1. Cs$_2$NH$_5$(010) (space group Cm), thickness t = 4.4 Å: HSE06 hybrid DFT distance between the film's outermost nuclei 3.320 Å, shortest distance between two atoms 1.013 Å
2. stannite-type Cu$_2$ZnGeSe$_4$, Ta$_{\mathrm{Cu}}$ center, 1 in every 8 substituted: PET-MAD-S 1.6 (machine-learned potential) substitution energy 1.90 eV
3. Sc$_4$InAlN$_6$ (space group Pm), neutral V$_{\mathrm{Sc}}$ center (site 1 of 4), relative to the pure elements, supercell of 24 atoms: DFT (PBEsol) formation energy 9.17 eV
4. BaSrAu4 (space group P6/mmm), neutral Au vacancy, 24-atom cell: WC density of states within about 0.4 eV of the Fermi level 0.343 states/eV per atom
5. V5Mo2, (100) film, about 9 Å thick ({332} on the underlying cubic axes), with Ta for the outermost V: DFT-LDA density of states within about 0.2 eV of the Fermi level 0.937 states/eV per atom
6. Ta$_3$W$_3$B$_4$ (space group Cm), Cl$_{\mathrm{B}}$ center (site 1 of 3), 1 in every 12 substituted: vdW-DF3-opt2 density of states within about 0.4 eV of the Fermi level 0.395 states/eV per atom
7. Zn$_3$Si$_3$WO$_{12}$ (space group R3), Ga$_{\mathrm{Si}}$ center, 1 in every 6 substituted: DFT (PBEsol) net spin moment of the cell 1 μB, largest spin moment on one atom 0.456 μB
8. Mo2Re2S5Te3 (space group Pm), neutral Re vacancy (4-fold site), 48-atom cell: rVV10 density of states within about 0.4 eV of the Fermi level 0.382 states/eV per atom
9. Zr$_2$TiSiO$_8$ (space group Cmm2), neutral V$_{\mathrm{Zr}}$ center (site 2 of 2), 48-atom simulation cell: RS-DDH theoretical widest gap near the Fermi level 1.530 eV, theoretical gap between filled and empty levels 0.964 eV, net spin moment of the cell 2 μB, largest spin moment on one atom 0.739 μB
10. ZrPtIn (space group F-43m), Ni substituting for Pt, 1 in 8: r2SCAN meta-GGA (remark: doubtful: the average over energy may be far from the value at the Fermi level itself, and can even change the other way) density of states within about 0.4 eV of the Fermi level 1.170 states/eV per atom
11. Ba$_2$AgZn$_3$Sn$_4$ (space group P$\bar{4}$m2), neutral Ba$_{\mathrm{i}}$ center, relative to the pure elements, supercell of 30 atoms: GAM (remark: doubtful: it includes the strain energy of another functional's geometry) formation energy 4.82 eV
12. Ga4NAs2Sb (space group I-42m): r2SCAN+D3(BJ)-ATM hole mass (harmonic mean over directions) 0.168 m_e
13. NiAl$_2$O$_4$ (space group I4$_1$/amd): DFT (PBEsol) density of states within about 0.4 eV of the Fermi level 0.431 states/eV per atom, spin polarisation near the Fermi level -99.96 %, largest spin moment on one atom 1.531 μB
14. Ta$_8$Ni(110) (space group I4/mmm), thickness t = 13.5 Å: r2SCAN meta-GGA work function 4.88 eV
15. V2MoAu (space group P4/mmm): r2SCAN meta-GGA density of states within about 0.2 eV of the Fermi level 1.072 states/eV per atom, mean Fermi velocity 2.732 10⁵ m/s
16. Cs$_2$KNiF$_6$(110) (space group Fm$\bar{3}$m), thickness t = 6.3 Å: HSE06 hybrid DFT magnetic moment 0.10 μB/atom